First-principles data

SCAN run on Ni₃PtNb₂ (Pmm2) (remark: doubtful: it includes the strain energy of another functional's geometry) finished: formation energy = -0.38 eV/atom